Simulation summary

NbMoTe4 (C2/m) by r2SCAN+rVV10 → absolute value of eQV_zz/h at the molybdenum nucleus 4.11 MHz, max. NQR freq. (Mo) 1.23 MHz
Sn₃Pd₂Ca₂ (C2/m) by r²SCAN → absolute value of eQV_zz/h at the palladium nucleus 33.7 MHz, max. NQR freq. (Pd) 9.18 MHz
RbMgC₂O₆ (C2/c) by r²SCAN → absolute value of eQV_zz/h at the magnesium nucleus 5.37 MHz, max. NQR freq. (Mg) 1.60 MHz, principal component of the electric field gradient at the carbon site 2.91 ×10²¹ V/m², C quadrupolar asymmetry parameter ηQ 0.07
2H-vanadium disulfide (P6₃/mmc) by r2SCAN+rVV10 → absolute value of eQV_zz/h at the sulfur nucleus 8.65 MHz, max. NQR freq. (S) 4.32 MHz
HgInGaSe4 (I-4) by r2SCAN+rVV10 → absolute value of eQV_zz/h at the gallium nucleus 5.66 MHz, max. NQR freq. (Ga) 2.83 MHz, principal component of the electric field gradient at the selenium site -14.6 ×10²¹ V/m², Se quadrupolar asymmetry parameter ηQ 0.50
ordered Cs₀.₅Rb₀.₅C (Pnma) by r²SCAN → absolute value of eQV_zz/h at the rubidium nucleus 12.7 MHz, max. NQR freq. (Rb) 6.94 MHz, principal component of the electric field gradient at the carbon site -6.58 ×10²¹ V/m², C quadrupolar asymmetry parameter ηQ 0.01
ZnPdRhCa₂ (Imm2) by r²SCAN → absolute value of eQV_zz/h at the zinc nucleus 23.7 MHz, max. NQR freq. (Zn) 6.62 MHz
K2MgHfSe4 (P2/m) by r2SCAN+rVV10 → absolute value of eQV_zz/h at the hafnium nucleus 1000 MHz, max. NQR freq. (Hf) 214 MHz
Ba₄AsOTe (Cmcm) by r2SCAN+rVV10 → absolute value of eQV_zz/h at the oxygen nucleus 2.10 MHz, max. NQR freq. (O) 0.628 MHz, principal component of the electric field gradient at the tellurium site 5.01 ×10²¹ V/m², Te quadrupolar asymmetry parameter ηQ 0.35
HgRbBrCl₂ (Cmcm) by r2SCAN+rVV10 → absolute value of eQV_zz/h at the bromine nucleus 145 MHz, max. NQR freq. (Br) 72.4 MHz, principal component of the electric field gradient at the chlorine site 18.6 ×10²¹ V/m², Cl quadrupolar asymmetry parameter ηQ 0.04, absolute value of eQV_zz/h at the chlorine nucleus 36.7 MHz, max. NQR freq. (Cl) 18.3 MHz
PdBa₂H₂S₁₀O₃₄ (P1̄) by r²SCAN → absolute value of eQV_zz/h at the hydrogen nucleus 0.175 MHz, max. NQR freq. (H) 0.139 MHz
CuMoC2O4NH5 (P-1) by r²SCAN → absolute value of eQV_zz/h at the copper nucleus 70.9 MHz, max. NQR freq. (Cu) 35.9 MHz, principal component of the electric field gradient at the molybdenum site 6.73 ×10²¹ V/m², Mo quadrupolar asymmetry parameter ηQ 0.12, absolute value of eQV_zz/h at the molybdenum nucleus 3.58 MHz, max. NQR freq. (Mo) 1.07 MHz
InPd₂Tb₂ (P4/mbm) by r²SCAN → absolute value of eQV_zz/h at the indium nucleus 160 MHz, max. NQR freq. (In) 26.6 MHz
ScAgTl₂Cl₆ (R3̄) by r2SCAN+rVV10 → absolute value of eQV_zz/h at the scandium nucleus 1.87 MHz, max. NQR freq. (Sc) 0.401 MHz, principal component of the electric field gradient at the chlorine site 6.18 ×10²¹ V/m², Cl quadrupolar asymmetry parameter ηQ 0.05, absolute value of eQV_zz/h at the chlorine nucleus 12.2 MHz, max. NQR freq. (Cl) 6.11 MHz
magnesium hexafluoroarsenate (P1̄) by r2SCAN+rVV10 → absolute value of eQV_zz/h at the arsenic nucleus 26.8 MHz, max. NQR freq. (As) 13.5 MHz
BeZn₂MgO₄ (I4̄2m) by r²SCAN → absolute value of eQV_zz/h at the zinc nucleus 5.45 MHz, max. NQR freq. (Zn) 1.63 MHz, principal component of the electric field gradient at the beryllium site -0.006 ×10²¹ V/m², Be quadrupolar asymmetry parameter ηQ 0.00, absolute value of eQV_zz/h at the beryllium nucleus 0.0073 MHz, max. NQR freq. (Be) 0.0037 MHz